{"compound": "reduced-density amorphous InGaZnO₄ (ρ = 4.75 g cm⁻³)", "system": "O atom (neighbours Zn at 1.94 Å (which has 4 O), Ga at 1.95 Å (4 O), In at 2.13 Å (5 O), In at 2.44 Å (5 O); 2.93 Å from the defect) at an O vacancy (charge +1; the missing O was bonded to 1 In and 3 Zn; nearest metals In at 2.1 Å, Zn at 2.1 Å, Zn at 2.4 Å, Zn at 3.0 Å and Zn at 3.1 Å)", "method": "LAK on r2SCAN geometries", "remark": "not checked against measurements; a learned potential made the glass; it may ionize in a larger cell; this form is never the stable one in HSE06", "¹⁷O isotropic hyperfine coupling constant [MHz]": -78.4, "smallest-magnitude ¹⁷O A-tensor principal component [MHz]": -72.2, "¹⁷O hyperfine principal value (intermediate in magnitude) [MHz]": -72.3, "¹⁷O hyperfine principal value (largest in magnitude) [MHz]": -90.7}